With HSE06, we obtain for the (100) facet of LiBa2AlS4 in No. 11 (13.7 Å film) a calculated direct band gap of 3.008 eV.
Calculations on the (110) facet of NaAgC2 in No. 123 (7.9 Å film) with HSE06 yield a calculated direct band gap of 3.181 eV.
Calculations on an ultrathin sheet of Hf3Pt2Se10 in No. 12 (2 layers) with rVV10 yield a hole eff. mass (directional harmonic avg.) of 0.415 m_e.
With SevenNet-0 (machine-learned potential), we obtain for a neutral Cs vacancy (site 3 of 3) in Cs3RbS2 in P-4m2 (24-atom cell, from the pure elements) a formation energy E_f of 1.84 eV.
Calculations on the (100) facet of Sr2Fe2OSe2F2 in No. 139 (8.0 Å film) with HSE06 (remark: doubtful: the run may have ended in a false, metastable or unconverged electronic or spin state) yield a density of states within about 0.2 eV of the Fermi energy of 0.107 states/eV per atom, a spin polarization near E_F of 49.13 % and a maximum local spin moment of 3.380 μ_B.
With HSE06, we obtain for a lithium substitutional on platinum (Li_{Pt}) in a sheet of PtTeSe4 (12.5% Li) a WF of 5.47 eV.
Calculations on a titanium substitutional on scandium (Ti_{Sc}) (10-fold site) in Sc3FeSi3 in No. 12 (1 in 18) with r2SCAN yield a density of states within about 0.4 eV of the Fermi energy of 0.587 states/eV per atom.
Calculations on the (11-20) facet of Mg2LaAu4Zn in No. 166 (4.5 Å film) with PBEsol yield a density of states within about 0.2 eV of the Fermi energy of 0.631 states/eV per atom.
Calculations on a neutral titanium-on-platinum antisite defect (Ti_{Pt}) in TiPt2S2Se4 in No. 164 (36-atom cell, from the pure elements) with LDA (remark: doubtful: it includes the strain energy of another functional's geometry) yield a formation energy E_f of -1.45 eV.
Calculations on BaCuCrTe3 in No. 11 with PBEsol yield a compression modulus of 40 GPa.
With PBEsol, we obtain for a neutral magnesium monovacancy (V_{Mg}) in MgScCu2Ga2 in No. 164 (36-atom cell, from the pure elements) a formation energy E_f of 2.04 eV.
Calculations on the (010) facet of Hf2TiCrC4 in No. 12 (4.7 Å film) with PBEsol yield a density of states within about 0.2 eV of the Fermi energy of 0.482 states/eV per atom and a maximum local spin moment of 0.000 μ_B.
Calculations on a neutral molybdenum monovacancy (V_{Mo}) (8-fold site) in Ta2WMo2 in No. 42 (35-atom cell, from the pure elements) with PBEsol yield a formation energy E_f of 4.10 eV.
Calculations on Y8Si3Ge5O28 in P1 with r2SCAN (remark: doubtful: the cell isn't fully relaxed) yield an electron band mass of 0.53 m_e.
Calculations on a neutral carbon-on-nitrogen antisite defect (C_{N}) in NbMo3C2N2 in No. 187 (32-atom cell) with LDA yield a density of states within about 0.4 eV of the Fermi energy of 0.291 states/eV per atom.
Calculations on NbPt3Al2 in P4/mmm with PBEsol yield a lowest ω_opt(Γ) (< 0 if imaginary) of 49.13 cm-1.